First-principles data

With GGA-PBEsol, we obtain for PdCo$_{3}$ (R-3m) (biaxially strained by -1.5% in the (0001) plane) a D(E) averaged from about 0.2 eV below to about 0.2 eV above E$_{F}$ of 1.124 states/eV per atom, an average Fermi velocity of 2.958 10⁵ m/s, a spin polarisation of the electronic states near the Fermi level of -70.01 % and a largest atomic spin magnetic moment of 1.748 μB. With rev-vdW-DF2, we obtain for TaWSi$_{4}$ (C2/m) (biaxially strained by -1.2% in the (010) plane) a D(E) averaged from about 0.2 eV below to about 0.2 eV above E$_{F}$ of 0.224 states/eV per atom. With r²SCAN, we obtain for TaNbN$_{2}$ (Pmma) (uniaxially strained by -0.5% along [010]) a D(E) averaged from about 0.2 eV below to about 0.2 eV above E$_{F}$ of 0.161 states/eV per atom, a strain energy of 0.310 meV per atom and a uniaxial normal stress (compression negative) of -2.677 GPa. With GGA-PBEsol, we obtain for Cu$_{2}$In$_{3}$ (C2/m) (at p = 2.5 GPa) a D(E) averaged from about 0.2 eV below to about 0.2 eV above E$_{F}$ of 0.344 states/eV per atom. With r²SCAN, we obtain for RhNiAl$_{2}$ (P4/mmm) a D(E) averaged from about 0.2 eV below to about 0.2 eV above E$_{F}$ of 0.403 states/eV per atom and an average Fermi velocity of 4.743 10⁵ m/s. With LAK, we obtain for FeZn$_{3}$C$_{4}$ (Immm) (at p = 12 GPa) a D(E) averaged from about 0.2 eV below to about 0.2 eV above E$_{F}$ of 0.315 states/eV per atom. With SCAN, we obtain for MoSb$_{2}$ (Pnnm) a D(E) averaged from about 0.2 eV below to about 0.2 eV above E$_{F}$ of 0.717 states/eV per atom. Calculations on WSiC$_{2}$ (P3m1) with GGA-PBEsol yield a D(E) averaged from about 0.2 eV below to about 0.2 eV above E$_{F}$ of 0.268 states/eV per atom, an average Fermi velocity of 4.625 10⁵ m/s, a G$_{VRH}$ of 111.0 GPa, a Young's modulus E in the Hill approximation of 287.7 GPa, an elastic tensor component C$_{11}$ of 412.2 GPa and an elastic tensor component C$_{12}$ of 136.3 GPa. Calculations on VPF (Cmmm) (keeping the NbPF lattice) with GGA-PBEsol yield a D(E) averaged from about 0.2 eV below to about 0.2 eV above E$_{F}$ of 0.585 states/eV per atom, a spin polarisation of the electronic states near the Fermi level of 38.89 % and a largest atomic spin magnetic moment of 2.034 μB. With GGA-PBEsol, we obtain for Pb$_{2}$FeCoO$_{6}$ (Fm-3m) a D(E) averaged from about 0.2 eV below to about 0.2 eV above E$_{F}$ of 0.584 states/eV per atom, a spin polarisation of the electronic states near the Fermi level of -14.49 % and a largest atomic spin magnetic moment of 2.657 μB. Calculations on CoPt$_{3}$Si$_{4}$ (Pm) with GGA-PBEsol yield a D(E) averaged from about 0.2 eV below to about 0.2 eV above E$_{F}$ of 0.281 states/eV per atom. With GGA-PBEsol, we obtain for hexagonal rhenium diboride a D(E) averaged from about 0.2 eV below to about 0.2 eV above E$_{F}$ of 0.212 states/eV per atom.